Sn_Al in Ti5ZnAl2 (C2/m, monoclinic) (1 out of 8) was studied in PET-OMat-S (machine-learned potential), where its substitution energy E_sub equals 0.31 eV.

The (100) surface of FeRh2Pt (I-4m2, tetragonal) (5.7 Å thick film) was studied in DFT (PBEsol), where its electronic density of states near the Fermi level (within about 0.2 eV) equals 1.523 states/eV per atom, its spin polarization around the Fermi energy equals 0.45 % and its maximum local spin moment equals 3.096 μ_B.

V_S^{0} (site 4 of 5) in a sheet of NbW2S5Te (27-atom supercell) was studied in HISS+SOC, where its electronic density of states near the Fermi level (within about 0.4 eV) equals 0.153 states/eV per atom.

SrNa2SeS (C2/m, monoclinic) was studied in DFT (PBEsol), where its CBM effective mass equals 0.24 m_0.

Al substituting for C in Y2CN2O2 (P63/mmc) (1 in 6) was studied in optB88-vdW (remark: doubtful), where its net spin magnetic moment per cell equals 0.394 μ_B and its maximum local spin moment equals 0.083 μ_B.

Rh_Pt in tetragonal Pt2Si (1 out of 16) was studied in hybrid DFT (HSE06) (remark: doubtful: the cell's symmetry or starting geometry may have kept it from a lower structure), where its electronic density of states near the Fermi level (within about 0.4 eV) equals 0.342 states/eV per atom.

Within optB88-vdW, V_Se^{0} (site 5 of 5) in NbW3S3Se5 (Cm, monoclinic) (24-atom supercell, referenced to the pure elements) (remark: doubtful: it includes the strain energy of another functional's geometry) is found to have a formation enthalpy of 2.31 eV.

The (010) surface of Ni2GeSi (Pmc21, orthorhombic) (11.3 Å thick film) was studied in DFT (PBEsol), where its workfunction equals 4.45 eV.

Within DFT (r2SCAN), In_Ga^{0} in InGaBP3 (Imm2, orthorhombic) (30-atom supercell) is found to have a mean radial shift ⟨Δr⟩ of the defect's first neighbours (negative if inward) of 0.143 Å and a greatest distance moved by any host atom of 0.192 Å.

Within hybrid DFT (HSE06), a neutral Pt-on-Ag antisite in HfPt6Ag (P4/mmm) (32-atom cell, from the pure elements) (remark: doubtful: it includes the strain energy of another functional's geometry) is found to have a formation enthalpy of -0.04 eV.

Within hybrid DFT (HSE06), C_O (next to 1 In and 2 Ta) in wolframite InTaO4 (1 out of 16) is found to have a substitution energy E_sub of 8.42 eV.

Within r2SCAN+SOC, Li_Mg in Mg2Rh (I4/mcm, tetragonal) (1 out of 16) is found to have an electronic density of states near the Fermi level (within about 0.4 eV) of 0.422 states/eV per atom.